Simulation summary

| compound | space group | theory | result |
|---|---|---|---|
| Y2Pt4InSn3 | No. 115 | r2SCAN meta-GGA | EFG Vzz (Y) 2.49 ×10²¹ V/m²; (Vxx − Vyy)/Vzz at the Y site 0.33; EFG Vzz (In) -5.05 ×10²¹ V/m²; (Vxx − Vyy)/Vzz at the In site 0.00; In quadrupolar coupling magnitude 94.3 MHz; highest NQR transition frequency for In 15.7 MHz |
| Zr6MoCo5 | No. 65 | r2SCAN meta-GGA | EFG Vzz (Mo) -1.15 ×10²¹ V/m²; (Vxx − Vyy)/Vzz at the Mo site 0.31; Mo quadrupolar coupling magnitude 0.613 MHz; highest NQR transition frequency for Mo 0.181 MHz |